Calculated properties

At the DD-r²SCAN level, Sr on Hf's site next to interstitial H in monoclinic HfO2 (P21/c) (net spin 1 μB at charge 0 and 0 μB at charge -1) (remark: one charge is never the lowest (negative U); such values missed their lab check) shows an effective phonon frequency ħΩ for charge state 0 in the 0/-1 configuration coordinate diagram of 28 meV, a ΔE_rel at q = -1, initial geometry q = 0 of 1.69 eV, a Huang–Rhys factor on the q = -1 potential energy surface, starting from the q = 0 structure of 51, an effective phonon frequency ħΩ for charge state -1 in the 0/-1 configuration coordinate diagram of 29 meV and a FWHM at 0 K of the luminescence from electron capture by a centre of charge 0 of 0.63 eV.
At the DFT-r2SCAN level, a Rh interstitial defect (Rh(i)) in β-Si3N4 (P6_3/m, #176) (net spin 1 μB at charge +2 and 2 μB at charge +1) (remark: such values missed their lab check) shows an effective phonon frequency ħΩ for charge state +2 in the +2/+1 configuration coordinate diagram of 50 meV, a ΔE_rel at q = +1, initial geometry q = +2 of 0.87 eV, a Huang–Rhys factor on the q = +1 potential energy surface, starting from the q = +2 structure of 15, an effective phonon frequency ħΩ for charge state +1 in the +2/+1 configuration coordinate diagram of 49 meV and a FWHM at 0 K of the luminescence from electron capture by a centre of charge +2 of 0.59 eV.